First-principles data

When BaAl2Se4 (space group Cccm) is calculated with evGW0 from r2SCAN, the lowest direct quasiparticle bandgap at the evGW₀ level is 5.08 eV.